ordered Mg0.5Hg0.5S (No. 26) by DFT-r2SCAN => Hg 5d orbital occupancy per atom 10, normalized first moment of the occupied Hg 5d projected density of states about the VBM -5.92 eV, S 3p orbital occupancy per atom 5.3, normalized first moment of the occupied S 3p projected density of states about the VBM -1.96 eV
RbCu2P2S6 (P-1) by DFT-HSE06 => magnitude of the largest Cu magnetic moment within atomic spheres 0.23 Bohr magnetons
Ra2CuBr6 (P21/c) by r2SCAN+U+rVV10 => magnetic moment per atom 0.11 μB/atom
K5AgBr6 (C2/m) by r2SCAN+rVV10 shifted to the HSE06 gap => zero-frequency electronic refractive index 1.68, electronic contribution to the dielectric constant 2.83, n at 589 nm 1.71, birefringence in the long-wavelength limit 0.003, double refraction for 589 nm light 0.004, V_d 35